Computed values

formula, space group, method, E_exfol [meV Å⁻²]
Hf₄WMoTe₄, "Cmmm, orthorhombic", r2SCAN+rVV10, 30.0
β-GaSe, -, vdW-DF-cx, 17.1
TmOCl, R-3m, r2SCAN+D4, 10.2